First-principles data

Task: estimate the r²SCAN+rVV10 result for SrSn3Se4 (Pm) (remark: without LO-TO splitting).
Answer: highest Γ-point phonon frequency 199 1/cm